Formula & Space group & System & Theory & Electron effective mass m* [mₑ] \\
\hline
Sc3GaAl2P6 & C222 & - & TASK & 0.64 \\
Ga3Al2P3Sb2 & Imm2 & - & HISS & 0.37 \\
double perovskite NbAlCa2O6 & - & - & DFT-PBEsol & 1.41 \\
Bi2CsF7 & Cmmm, #65 & - & OFR2 & 0.58 \\
SiP & R3m, #160 & 2D form, 2 ML & DFT (LDA) & 0.25 \\
BiInRb2I6 & R3, #146 & - & DFT-r2SCAN & 0.26 \\
GaAl4N5 & Immm & - & TASK & 0.65 \\
2H-SnS2 & - & 2D form, 2 ML & rev-vdW-DF2 & 0.39 \\